Computed values

HSE06+D3(BJ) gives HfZr2S6 (C2/m) a computed bandgap of 1.42 eV.